compound & symmetry & case & theory & density of states N(E) averaged over approximately E$_{F}$ ± 0.2 eV [states/eV per atom] \\
\hline
tantalum germanide (TaGe) & P2$_{1}$3 & (001) face, thickness t = 5.1 Å & DFT (r2SCAN) & 0.551 \\
HfTaSi2C4 & P3m1 & (11-20) surface, 4.9 Å film & hybrid DFT (HSE06) & 0.115 \\